DFT results

r²SCAN+rVV10 with HSE06 band edges predicts that a P6₃/mmc Li₃P (0001)/R-3m RbHoSe₂ (0001) heterostructure (remark: 4f levels left out) has a valence band offset ΔE_v (positive if lower in the substrate) of 1.74 eV and a conduction band offset ΔE_c (positive if lower in the substrate) of 0.458 eV.
r²SCAN+rVV10 with HSE06 band edges predicts that an I-42d CdGeAs₂ (110)/P-42₁m BaS₃ (001) heterostructure has a valence band offset ΔE_v (positive if lower in the substrate) of 1.42 eV and a conduction band offset ΔE_c (positive if lower in the substrate) of -0.580 eV.